Compound; Symmetry; Case; Functional; Result
Heusler Co2NbAl; Fm-3m; double counting: fixed, kelvin: 600; r²SCAN+DMFT at 600 K with a fixed double counting, paramagnetic; energy gap from paramagnetic DMFT 0.0 eV
cubic Sc3InO6 (scandium indium oxide); Ia-3; -; r2SCAN; V/N 12.2 Å3/atom